crystal, space group, method, remark, highest infrared-active longitudinal optical mode frequency [cm⁻¹]
monoclinic yttrium oxytungstate, -, r2SCAN meta-GGA, -, 857
skutterudite Sn3Ir2Te3, "R-3, No. 148", r2SCAN and r2SCAN+rVV10, -, 236
SrVTeO6, "P312, No. 149", r2SCAN and HSE06, -, 729
BaSrPtO3, "C2/m, No. 12", r2SCAN meta-GGA, -, 692
FeAlF6, R-3, r2SCAN+U and HSE06, -, 750
Na4IrO4, I4/m, r2SCAN and HSE06, -, 697
lithium rubidium sulfate, "P2_1/c, No. 14", r2SCAN meta-GGA, -, 1217
K2AuSb, "Cmcm, No. 63", r2SCAN and r2SCAN+rVV10, -, 191
C10H14CdN4O4, "P-1, No. 2", r2SCAN and r2SCAN+rVV10, -, 3269
K2NaCrF6, "Fm-3m, No. 225", r2SCAN+U and HSE06, has imaginary modes, 615
CrTa2O5N, "Pmn2_1, No. 31", r2SCAN+U and HSE06, -, 872
CuNbN2, R-3m, r2SCAN meta-GGA, -, 685
Ba6N2Te3, R-3c, r2SCAN and r2SCAN+rVV10, -, 389
RbSc5Te8, C2/m, r2SCAN and r2SCAN+rVV10, -, 274
BaH2TeO2F4, "Pmn2_1, No. 31", r2SCAN meta-GGA, -, 3545
Ba2SrWO6, "R-3, No. 148", r2SCAN meta-GGA, -, 698
MgAs4, P41212, r2SCAN meta-GGA, -, 300
CaMn2P2, "I4/mmm, No. 139", r2SCAN+U and HSE06, -, 327
Cu5Sc5O13, P1, PBEsol+U, -, 667
Ca2Pt3O8, "R-3m, No. 166", r2SCAN meta-GGA, -, 661
BiCu2AlSe4, "I-42m, No. 121", r2SCAN and r2SCAN+rVV10, -, 368
Y4MgS7, Cm, r2SCAN meta-GGA, -, 363
MnSe3O9, "Cc, No. 9", r2SCAN+U and HSE06, -, 997
PbNi3(P2O7)2, P21/c, r2SCAN+U and HSE06, -, 1223
CuMnF6, "R-3, No. 148", r2SCAN+U and HSE06, -, 715
BaMg3TiN4, "Cm, No. 8", r2SCAN meta-GGA, -, 783
beryllium aluminum silicate, "P6/mcc, No. 192", r2SCAN meta-GGA, -, 1296
Fe2CrTi3(PO4)6, "P1, No. 1", r2SCAN+U and PBEsol+U, -, 1252
Pb3FeF9·H2O, "P-1, No. 2", r2SCAN+U and HSE06, -, 3612
In5As3S3, "Pmm2, No. 25", r2SCAN and r2SCAN+rVV10, -, 378
YPSe2S2, "P-1, No. 2", r2SCAN and r2SCAN+rVV10, -, 545
NiSn(PO4)2, "P2_1/m, No. 11", r2SCAN+U and HSE06, -, 1285